Simulation summary

At the r2SCAN meta-GGA level, LaRe4As12 (Im-3) shows a net spin moment of 0.27 μB/atom.

At the r2SCAN meta-GGA level, KEuO2 (R-3m) (remark: the magnetic order is undecided) shows a net spin moment of 1.50 μB/atom.

According to r2SCAN meta-GGA, K2Sr2Ir2O9 (P-3m1) has a net spin moment of 0.00 μB/atom.

At the r2SCAN+rVV10 level, KAg3Te2 (P321) shows a net spin moment of 0.00 μB/atom.